Calculated properties

At the r2SCAN+rVV10 level, a surface O atom (bonded to Si, and to Sb of the adsorbate; 0.4 Å below the adsorbate-free surface's top heavy atom) beside the adsorbed product of the step O-SbCl2* + Sb(SiMe3)3 → O-SbCl(Sb(SiMe3)2)* + SiMe3Cl (earlier: SbCl3 binds at O-H and loses Cl as HCl) on (101) surface of α-cristobalite SiO2 with a single-silanol density of 4.9 nm⁻² (surface coverage 0.61 nm⁻²) (remark: the product may have lower forms) shows a bond distance R(O–Si) of 1.60 angstrom and a substrate–adsorbate bond distance d(O–Sb) of 1.96 angstrom.

According to RPBE at r2SCAN's lattice, interstitial F paired with interstitial O (F_i–O_i) in zinc blende SiGe (space group F-43m) (ordered alloy host, Cs-symmetric defect with charge +1) has an O-Si bond distance at the defect in the 64-site cell with one k-point of 1.629 angstrom and a F-Si bond distance at the defect in the 64-site cell with one k-point of 1.693 angstrom.